DFT results

HSE run on F_O in a-InGaZnO4, mean over 6 sites with 1 In + 1 Ga + 1 Zn around the replaced O (remark: a learned potential made the glass; not checked against measurements) finished: energy change on filling the oxygen vacancy from ½F2 (charge 0 before and +1 after, Fermi level at the conduction band edge, negative if favourable) = -4.60 eV, energy change on filling the oxygen vacancy from ½F2 (charge +2 before and +1 after, Fermi level at the conduction band edge, negative if favourable) = -4.58 eV